DFT results

Experiment gives TaSbO4 (stibiotantalite, Pna21) a density of 7.5 g/cm³. With r²SCAN, we obtain for TaSbO4 in Pnna a density of 7.42 g/cm³, an energy above competing phases of -34 meV/atom and a cohesive energy of 6.07 eV/atom.
Calculations on ZnIn2SeS3 in P2/m with r²SCAN+rVV10 yield a density of 4.70 g/cm³, an energy above competing phases of 13 meV/atom and a cohesive energy of 3.50 eV/atom.
Experimentally, Na2Ti3O7 (P21/m) has a density of 3.425 g/cm³ (298 K). Calculations on sodium trititanate (Na2Ti3O7) in P2_1/m with r²SCAN+rVV10 yield a density of 3.50 g/cm³, an energy above competing phases of 15 meV/atom and a cohesive energy of 6.14 eV/atom.
With r²SCAN, we obtain for Sc4Sb3Se in Cmmm a density of 5.35 g/cm³, an energy above competing phases of 15 meV/atom, a cohesive energy of 4.58 eV/atom and a states at Fermi level of 0.29 per eV per atom.